{"formula": "Fe7Pb", "sg": "I4/mmm", "xc": "HSE06", "calculated band-gap energy [eV]": 0.00}
{"formula": "lutetium aluminum oxide (Lu₃AlO₆)", "sg": "Cmc2₁, No. 36", "xc": "HSE06", "calculated band-gap energy [eV]": 5.72}
{"formula": "C₂I₄O₂Pt₂", "sg": "C2/c, No. 15", "xc": "rVV10", "calculated band-gap energy [eV]": 1.39}
{"formula": "Nb-Ni compound NbNi₂", "sg": "Immm, No. 71", "xc": "PBEsol+DMFT", "calculated band-gap energy [eV]": 0.00}
{"formula": "TiMg₂GeO₆", "sg": "C2/m, No. 12", "xc": "mBJ", "calculated band-gap energy [eV]": 3.33}
{"formula": "ordered Sn₀.₆Ge₀.₄", "sg": "Cm, No. 8", "case": "+2.4% [100]/[010] shear strain", "xc": "TM", "calculated band-gap energy [eV]": 0.00}
{"formula": "CaOF", "sg": "C2/m, No. 12", "case": "ε_biax = +3.6% in the (001) plane, all other strains zero", "xc": "B3LYP", "calculated band-gap energy [eV]": 5.84}
{"formula": "pre-perovskite PbTiO3", "sg": "I4/m", "case": "-3.6% uniaxial strain along [001]", "xc": "LDA", "calculated band-gap energy [eV]": 2.44}